Crystal; Symmetry; Theory; Result
RhPdSn2; Pmc2_1, orthorhombic; r2SCAN meta-GGA; "ε_2^inter(0.5 eV) 44; ε_2^inter(0.75 eV) 30; ε_2^inter(1 eV) 33; ε_2^inter(1.25 eV) 26; ε_2^inter(1.5 eV) 26; ε_2^inter(2 eV) 20"
LaSb2P; Pm, monoclinic; r2SCAN+rVV10; "ε_2^inter(3 eV) 16; ε_2^inter(5 eV) 9.8"
Nb5Mo4Cu; P4/mmm, tetragonal; r2SCAN meta-GGA; "ε_2^inter(3 eV) 20; ε_2^inter(5 eV) 19"
Ca3Y3MgSe8; R-3m, rhombohedral; r2SCAN+rVV10; "ε_2^inter(3 eV) 0.42; ε_2^inter(5 eV) 5.2"
LaNiCuGa5; Imm2; r2SCAN meta-GGA; "ε_2^inter(3 eV) 17; ε_2^inter(5 eV) 8.1"
ordered Zr0.5Ti0.5Ga3; P4/mmm, tetragonal; r2SCAN meta-GGA; "ε_2^inter(3 eV) 16; ε_2^inter(5 eV) 13"
ZrTaFe2; P4/mmm; r2SCAN meta-GGA; "ε_2^inter(3 eV) 20; ε_2^inter(5 eV) 14"
Y4GaN3; P6_3/mmc, hexagonal; r2SCAN meta-GGA; "ε_2^inter(0.5 eV) 6.9; ε_2^inter(0.75 eV) 8.9; ε_2^inter(1 eV) 13; ε_2^inter(1.25 eV) 23; ε_2^inter(1.5 eV) 11; ε_2^inter(2 eV) 6.1"
LaAu2Ga2; P4/nmm, tetragonal; r2SCAN meta-GGA; "ε_2^inter(3 eV) 8.4; ε_2^inter(5 eV) 7.5"
PtAgAu3; C2/c, monoclinic; r2SCAN meta-GGA; "ε_2^inter(3 eV) 9.8; ε_2^inter(5 eV) 4.9"
ordered BaAu2Sn1.5Ge0.5; P-4m2, tetragonal; r2SCAN meta-GGA; "ε_2^inter(0.5 eV) 66; ε_2^inter(0.75 eV) 38; ε_2^inter(1 eV) 21; ε_2^inter(1.25 eV) 22; ε_2^inter(1.5 eV) 18; ε_2^inter(2 eV) 14"
Ru2Zn2Ge; P4/mbm; r2SCAN meta-GGA; "ε_2^inter(3 eV) 12; ε_2^inter(5 eV) 8.8"
HfNbSnB; P-3m1; r2SCAN meta-GGA; "ε_2^inter(3 eV) 17; ε_2^inter(5 eV) 11"
Y2Cu3AgGa4; P-4m2, tetragonal; r2SCAN meta-GGA; "ε_2^inter(3 eV) 8.1; ε_2^inter(5 eV) 8.0"
Sc2ZrNiCu2Ga3; Amm2, orthorhombic; r2SCAN meta-GGA; "ε_2^inter(0.5 eV) 37; ε_2^inter(0.75 eV) 31; ε_2^inter(1 eV) 22; ε_2^inter(1.25 eV) 25; ε_2^inter(1.5 eV) 29; ε_2^inter(2 eV) 24"
HoPt4In; F-43m, cubic; r2SCAN meta-GGA; "ε_2^inter(0.5 eV) 94; ε_2^inter(0.75 eV) 32; ε_2^inter(1 eV) 29; ε_2^inter(1.25 eV) 25; ε_2^inter(1.5 eV) 32; ε_2^inter(2 eV) 27"
Ca3Ag2Au9; Immm, orthorhombic; r2SCAN meta-GGA; "ε_2^inter(3 eV) 6.9; ε_2^inter(5 eV) 4.6"
Sc3TiCo4; P4/mmm, tetragonal; r2SCAN meta-GGA; "ε_2^inter(3 eV) 19; ε_2^inter(5 eV) 9.6"
NbPd5As; P4/mmm, tetragonal; r2SCAN meta-GGA; "ε_2^inter(3 eV) 21; ε_2^inter(5 eV) 7.8"
CuAuTe2; I-42d, tetragonal; r2SCAN+rVV10; "ε_2^inter(3 eV) 1.1; ε_2^inter(5 eV) 10"
ordered Ta2W0.5Mo0.5; P4/mmm, tetragonal; r2SCAN meta-GGA; "ε_2^inter(0.5 eV) 56; ε_2^inter(0.75 eV) 27; ε_2^inter(1 eV) 26; ε_2^inter(1.25 eV) 29; ε_2^inter(1.5 eV) 20; ε_2^inter(2 eV) 20"
Sr2Ni2Ir; Immm; r2SCAN meta-GGA; "ε_2^inter(0.5 eV) 38; ε_2^inter(0.75 eV) 23; ε_2^inter(1 eV) 22; ε_2^inter(1.25 eV) 22; ε_2^inter(1.5 eV) 17; ε_2^inter(2 eV) 15"
dinickel boride (Ni2B); Fddd, orthorhombic; r2SCAN meta-GGA; "ε_2^inter(3 eV) 11; ε_2^inter(5 eV) 7.7"
Y2PtGe; P2_1/m, monoclinic; r2SCAN meta-GGA; "ε_2^inter(0.5 eV) 28; ε_2^inter(0.75 eV) 20; ε_2^inter(1 eV) 29; ε_2^inter(1.25 eV) 31; ε_2^inter(1.5 eV) 27; ε_2^inter(2 eV) 19"